## antipolar orthorhombic (Pbca) ZrO2 with Ca on 6.25% of the cation sites and W on 6.25% of the cation sites, stress-free, one quasi-random Zr28Ca2W2O64 cell
r2SCAN+rVV10 results
Ca effective coordination number: 6.8
average length of bonds to Ca: 2.306 Å
Zr effective coordination number: 6.7
average length of bonds to Zr: 2.145 Å
W effective coordination number: 6.6
average length of bonds to W: 1.982 Å